## Rh2Si [Pnma, orthorhombic], 0.2 at.% Rh-rich
r2SCAN + transition-state theory with r2SCAN vibrations results
remark: this method missed its lab check on diffusion in compounds; a lower path may exist
Arrhenius activation energy at 300 °C of the net-transport (not tracer) diffusivity of whole formula units (along b): 2.97 eV
log10 of the net-transport (not tracer) diffusivity of whole formula units in cm²/s at 100 °C (along b): -43.2
log10 of the net-transport (not tracer) diffusivity of whole formula units in cm²/s at 300 °C (along b): -29.6
log10 of the net-transport (not tracer) diffusivity of whole formula units in cm²/s at 400 °C (along b): -25.6
prefactor of the net-transport (not tracer) diffusivity of whole formula units (along b): 0.0004 cm²/s
activation volume of the net-transport (not tracer) diffusivity of whole formula units (along b): 0.90 atomic volumes